| compound | system | method | remark | total energy relative to the wurtzite-structure film [meV per formula unit] |
|---|---|---|---|---|
| layered hexagonal (held flat) AlN with B on 16.7% of the cation sites | clamped to the wurtzite phase's (0001) plane at +2% biaxial strain, one quasi-random Al40B8N48 cell | HSE06 on r²SCAN+rVV10 geometries | not checked against measurements | 283.6 |
| scandium-doped GaN, hexagonal BN-like polymorph with planarity enforced, 50% cation-site doping | in-plane lattice fixed to that of wurtzite (0001) at -3% biaxial strain, one Ga₂₄Sc₂₄N₄₈ special quasirandom structure | DFT-r2SCAN | not checked against measurements | 380.5 |